Within LAK on r2SCAN geometries, an In atom (bonded to 5 O; to 6 O without the defect; 2.52 Å from the defect) at an O vacancy (charge +2; the missing O was bonded to 3 In and 1 Zn; nearest metals Zn at 2.1 Å, In at 2.4 Å, In at 2.5 Å, In at 2.6 Å and In at 3.1 Å) in indium zinc oxide (amorphous, 5 In per 1 Zn) (remark: such values missed their lab check, which had only other elements; a learned potential made the glass) is found to have a QCC C_Q for In-115 of 243 MHz.
An In atom (bonded to 6 O; 3.73 Å from the defect) at an O vacancy (charge +2; the missing O was bonded to 3 In; nearest metals In at 1.8 Å, In at 2.1 Å, In at 2.5 Å, In at 3.3 Å and Ga at 3.3 Å) in indium gallium oxide (amorphous, 2 In per 1 Ga) was studied in r2SCAN (remark: such values missed their lab check, which had only other elements; a learned potential made the glass; includes a lasting rearrangement of the glass), where its QCC C_Q for In-115 equals -223 MHz and its ηQ equals 0.60.